Calculated properties

compound, symmetry, method, density of states N(E) averaged over approximately EF ± 0.4 eV [states/eV per atom]
trigonal PbSi7C4, P3m1, AM05, 0.189